Compound; Symmetry; Case; Functional; Remark; E_vac − E_VBM [eV]
Sn4GeS5Se5; -; neutral Se-on-S antisite (site 4 of 5) in a sheet, 30-atom cell; HSE; doubtful; 6.80
Cd1 Mg1 Te2(112̄0) surface; R3m, #160; 4.6 Å thick layer; mBEEF; -; 6.03
In1 P1 Sr1(100) surface; Pnma, #62; 3.7 Å thick layer; SCAN+rVV10; -; 3.76
K2TlCl3; Immm; (001) surface, 20.0 Å film; GGA-PBEsol; -; 4.87
BaWO4; P21/m; (001) surface, 21.8 Å film; HSE; -; 6.95
Mg1 Se3 Te1 Zn3(112̄0) surface; P3m1, #156; 6.2 Å thick layer; HSE; -; 6.18
Hf2N2Se; P63/mmc; (11-20) surface, 7.2 Å film; r²SCAN; -; 6.21
Be1 Cu1 Ga1 Se3(010) surface; Cm, #8; 7.7 Å thick layer; HSE; -; 5.99
O2 Si1; -; (101̄1)-oriented film, thickness ≈ 14 Å; r²SCAN; -; 7.08
Ge2PtS2Te2; C2/m; sheet, 2 layers; rVV10; -; 5.81
wurtzite-derived Mg₂SbN₃(100) surface; -; 15.4 Å thick layer; GGA-PBEsol; -; 4.94
Ca1 La2 O6 Zr1(112̄0) surface; R3̄, #148; 11.9 Å thick layer; HISS+SOC; -; 6.71